[DFT (PBE)] Ti2HfSi2 (I4/mmm, #139): density = 6.629 g/cm³, mean distance to the nearest neighbour = 2.527 Å, lattice constant a = 3.793 Å, lattice constant c = 11.51 Å, mean distance from the Ti site to its 4 nearest neighbours = 2.567 Å